- AlN(0001), with three F for every four top Al atoms, recoil ejection of AlF from the surface, kick along the outward normal to the group AlF as a whole, which has 3 Al-N bonds to the surface and whose Al lies 1.67 Å below the highest atom, 1.00 nm² cell at 0 K, one trajectory after a recoil of 13.59 eV: r2SCAN molecular dynamics Ek of AlF normal to the surface (t = 7.2 fs) 12.06 eV, Ek of AlF normal to the surface (t = 14.85 fs) 8.90 eV, Ek of AlF normal to the surface (t = 23.82 fs) 5.62 eV, Ek of AlF normal to the surface (t = 36.22 fs) 2.64 eV, Ek of AlF normal to the surface (t = 55.01 fs) 1.35 eV, Ek of AlF normal to the surface (t = 77.46 fs) 1.17 eV